[GGA-PBEsol] InLu3N4 (space group C2/m, #12), neutral native N interstitial, 32 atoms/cell: largest shift of a host atom = 0.501 Å
[GGA-PBEsol] beta-Zn2BaP2, As incorporated on the P sublattice, 1 out of 10: density of states within about 0.4 eV of the Fermi level = 0.092 states/eV per atom
[HSE06@PBE] GeSi2O6 (space group C2, #5): theoretical widest gap near the Fermi level = 6.491 eV, theoretical gap between filled and empty levels = 6.491 eV
[DFT-LDA] (100)-oriented Cu2Ni surface (space group C2/m, #12), 11.4 Å thick (remark: doubtful: it includes the strain energy of another functional's geometry): surface energy = 2.9 J/m²